First-principles data

## bloedite (Na2Mg(SO4)2·4H2O)
HSE results
calculated least direct gap: 7.28 eV
calculated band gap with spin-orbit coupling: 7.28 eV

## rhombohedral potassium dysprosium selenide KDySe2 [R-3m]
HSE results
remark: 4f levels left out
calculated least direct gap: 3.58 eV

## monoclinic scandium uranium selenide ScUSe4 [P2/m]
HSE results
calculated least direct gap: 1.77 eV

## hexagonal silver gold gallium oxide AgAuGa2O4 [P-6m2]
HSE results
calculated least direct gap: 2.69 eV
calculated band gap with spin-orbit coupling: 0.70 eV
calculated least direct gap with spin-orbit coupling: 2.48 eV

## monoclinic Na2AsS3 [C2/m]
HSE results
calculated least direct gap: 3.25 eV
calculated band gap with spin-orbit coupling: 3.06 eV

## orthorhombic rubidium calcium bromide RbCa2Br5 [Immm]
HSE results
calculated least direct gap: 5.08 eV
calculated band gap with spin-orbit coupling: 4.99 eV

## tetragonal sodium lithium tantalum selenide Na2LiTaSe4 [P-42m]
HSE results
calculated least direct gap: 3.69 eV
calculated band gap with spin-orbit coupling: 3.47 eV
calculated least direct gap with spin-orbit coupling: 3.66 eV

## orthorhombic Fr4HBr3 [Cmmm]
HSE results
calculated least direct gap: 4.06 eV
calculated band gap with spin-orbit coupling: 3.73 eV
calculated least direct gap with spin-orbit coupling: 4.04 eV